Computed values

[ωB97M-V//r²SCAN+rVV10] H/InN(0001), with the reaction site excluded from the H coverage, reaction H2O(g) + Cl* → OH* + HCl(g) (exchange with a surface group; the molecule's H atom bonds to the surface group's Cl atom, and the rest of the molecule stays on the surface) at a surface In atom, H on 3 of every 4 surface atoms, including a neighbouring In, 1.30 nm² slab cell (remark: not checked against measurements; no saddle was found): activation energy from the adsorbed state = 2.10 eV
[rev-vdW-DF2//r²SCAN+rVV10] H-covered Ge(111), reaction Si2Cl6(g) + H* → SiCl3* + SiHCl3(g) (exchange with a surface group; the two bonds swap partners) at a surface Ge atom, 1.25 nm² cell (remark: not checked against measurements): activation energy from the adsorbed state = 1.90 eV, relative energy of the transition state (zero = separated reactants) = 1.58 eV, activation energy of the reverse reaction starting from the adsorbed products = 2.46 eV, overall energy barrier including desorption (largest rise from any state to a later one) = 1.90 eV
[r²SCAN+rVV10] otherwise H-terminated Ge(001)-(2×1), reaction F* + H* → HF(g) (recombinative desorption) at the two atoms of one dimer (Ge-F and Sn-H), slab model with a 2.56 nm² lateral cell (remark: this method missed its lab check on barriers): activation energy E_a = 1.67 eV, activation energy of the reverse reaction starting from the adsorbed products = 0.53 eV
[HSE06-D3(BJ)//r²SCAN+rVV10] clean GaN (10-10), reaction N2H4(g) → NH2* + NH2* (dissociative adsorption; NH2 goes to the Ga atom and NH2 to the N atom) at two top atoms that face each other across a trough (bare Ga and bare N), slab model with a 1.32 nm² lateral cell (remark: r2SCAN+rVV10 missed its lab check on barriers): activation energy from the adsorbed state = 2.80 eV, relative energy of the transition state (zero = separated reactants) = 0.70 eV, ΔE‡_rev = 2.29 eV
[r²SCAN+rVV10] silanol-terminated SiO2(101) in the α-cristobalite structure, α_OH = 4.9 OH/nm² (single silanols only), reaction O-Si(OEt)3* + H2O + H2O → O-Si(OH)(OEt)2* + EtOH + H2O (co-reactant's ligand exchange; following O-H* + Si(OEt)4 → O-Si(OEt)3* + EtOH; the grafted Si is bonded to one O of the surface), slab model with a 1.63 nm² lateral cell (remark: this method missed its lab check on barriers; a lower path may exist): activation energy from the adsorbed state = 1.42 eV, relative energy of the transition state (zero = separated reactants) = 0.17 eV, activation energy of the reverse reaction starting from the adsorbed products = 0.65 eV, overall energy barrier including desorption (largest rise from any state to a later one) = 1.46 eV
[r²SCAN+rVV10] hydroxylated m-HfO2(-111) surface with 2.3 nm⁻² terminal OH, 2.3 nm⁻² bridging OH and 2.3 nm⁻² H2O, reaction O-H* + AlCl3 → O-AlCl2* + HCl (first ligand exchange), simulation box cross-sectional area: 1.31 nm2 (remark: this method missed its lab check on barriers; other bonds change too): activation energy from the adsorbed state = 0.72 eV, transition state energy E_TS referenced to the non-interacting reactants = -2.32 eV, E_a,rev (from adsorbed products) = 0.46 eV, overall energy barrier including desorption (largest rise from any state to a subsequent one) = 0.92 eV
[r²SCAN+rVV10] adsorbate-free W(110), reaction CoCp2 → Co(C5H5)* + C5H5* (dissociative adsorption), slab model with a 1.13 nm² lateral cell (remark: this method missed its lab check on barriers; a higher saddle may lie on the way; the saddle covers only a later part of the step): E_a from an intermediate = 0.69 eV, relative energy of the transition state (zero = separated reactants) = -2.89 eV
[r²SCAN+rVV10] amorphous La2Si2O7, reaction Si-O + H2 → Si-H + H-O of one molecule with one Si-O bond, at one 1.61 Å bond picked as typical, with the attacked Si bonded to 4 O, and the leaving O to 1 Si and 2 La at angles of 100° and 143° to the bond (remark: barely checked against measurements; a learned potential made the glass; probably about 0.2 eV too low, to judge by coupled cluster on molecules; the search is unsure in glasses with a metal; includes the molecule's move from another atom, where it may react more easily; the attacked bond doesn't fully break): activation energy relative to the molecule's lowest-energy state next to the bond = 1.72 eV
[rev-vdW-DF2//r²SCAN+rVV10] hydroxylated (-111) surface of monoclinic ZrO2, bearing 4.5 bridging OH groups per square nanometre, reaction O-H* + ZrBr4 → O-ZrBr3* + HBr (first ligand exchange), slab model with a 1.33 nm² lateral cell (remark: r2SCAN+rVV10 missed its lab check on barriers): activation energy from the adsorbed state = 0.70 eV, relative energy of the transition state (zero = separated reactants) = -1.90 eV, reverse activation barrier with an intermediate as starting state = 0.90 eV, overall energy barrier including desorption (largest rise from any state to a later one) = 1.19 eV
[rev-vdW-DF2//r²SCAN+rVV10] bare alpha-Al2O3(0001), ligand transfer O* + BF3 → O-BF2* + F*, which hands F to a top Al atom (originally bonded to 3 O), periodic surface cell, 1.37 nm² in area (remark: not checked against measurements): activation energy from the adsorbed state = 0.03 eV, apparent activation barrier relative to the separated reactants = -1.52 eV, overall barrier (largest rise from any state to a later one) = 0.03 eV
[rev-vdW-DF2//r²SCAN+rVV10] amorphous AlF3, ligand transfer F* + Hacac → acac* + HF, which hands acac to a top Al atom (originally bonded to 5 F), 1.39 nm² cell (remark: r2SCAN+rVV10 missed its lab check on barriers; a higher saddle may lie on the way; a lower path may exist; one site of one small amorphous model; the barrier may be largely the molecule's release from another site): activation energy from the adsorbed state = 1.52 eV, apparent activation barrier relative to the separated reactants = -0.41 eV, E_a,rev (from the adsorbed products) = 0.57 eV
[HSE06-D3(BJ)//r²SCAN+rVV10 with a ωB97M-V cluster correction] Si3N4 (amorphous, surface NH2: 4.3 nm⁻², surface NH: 4.3 nm⁻²), etch step (*N)SiF3 + HF(g) + H2O(g) → *NH + H2O(g) + SiF4(g) (HF breaking the last Si-N back bond, with H2O as the proton's relay; once the site has reacted with 2 HF; the site also has a dative bond to *NH2), pentacoordinate Si, starting bonds 1.61/1.61/1.63 Å to F and 1.72/2.15 Å to N, dissociation of the 1.72 Å bond, 1.16 nm² per cell (remark: r2SCAN+rVV10 missed its lab check on barriers; a higher saddle may lie on the way; its edge-sharing tetrahedra may be unusually reactive; one patch of a glass that a learned potential made; one site of one small amorphous model; the surface is metastable, as it has a lower form): activation energy from the adsorbed state = 1.73 eV
[ωB97M-V//r²SCAN+rVV10] LaCl3(10-10), ligand transfer Cl* + Sn(acac)2 → acac* + SnCl(acac), which hands acac to a top La atom (originally bonded to 8 Cl), 1.96 nm² cell (remark: r2SCAN+rVV10 missed its lab check on barriers): E_a from an intermediate = 0.29 eV, apparent activation barrier relative to the separated reactants = -1.24 eV, E_a,rev (from the adsorbed products) = 0.40 eV
[HSE06-D3(BJ)//r²SCAN+rVV10] AlN(10-10) passivated with a single OH on every outermost Al and a single H on every outermost N, etch step *Al + *OH + HF(g) + H2O(g) → *Al-F + H2O(g) + H2O(g) (HF turning OH into H2O, with H2O as the proton's relay), simulation box with 0.93 nm² in-plane area (remark: not checked against measurements; the surface is metastable, as it has a lower form): activation energy from the adsorbed state = 0.48 eV, transition state energy E_TS referenced to the free reactants = -0.69 eV, reverse barrier height measured from the adsorbed product state = 0.57 eV, overall energy barrier (largest increase from any state to a subsequent one, including desorption) = 0.88 eV
[HSE06-D3(BJ)//r²SCAN+rVV10] amorphous Si2N2O surface bearing 1.7 NH2 groups, 3.4 OH groups and 3.4 NH groups per square nanometer, etch step (*N)(*O)2SiF + H2O(g) → (*O)2SiF(OH) + *NH (H2O breaking the Si-N back bond), initial d(Si–F) = 1.59 Å, d(Si–O) = 1.62 and 1.62 Å, d(Si–N) = 1.70 Å at the reacting Si, cleaved bond 1.70 Å, cell area 1.18 nm² (remark: r2SCAN+rVV10 missed its lab check on barriers; a lower path may exist; its edge-sharing tetrahedra may be unusually reactive; one patch of a glass that a learned potential made; one site of one small amorphous model; the path runs on past a lower adduct; the surface is metastable, as it has a lower form): activation energy from the adsorbed state = 1.70 eV, transition state energy E_TS referenced to the free reactants = 0.89 eV, back-reaction barrier from an intermediate = 1.20 eV
[RPBE//r²SCAN+rVV10] H-terminated Si(100)-(2×1) with one H per dimer atom, reaction Si-H* + Al(OiPr)3 → Si-Al(OiPr)2* + iPrOH (ligand exchange on a hydrogen-ended surface), simulation box cross-sectional area: 1.18 nm2 (remark: not checked against measurements; crowded by its periodic images): activation energy from the adsorbed state = 0.93 eV, transition state energy E_TS referenced to the non-interacting reactants = 1.45 eV, E_a,rev (from adsorbed products) = 0.80 eV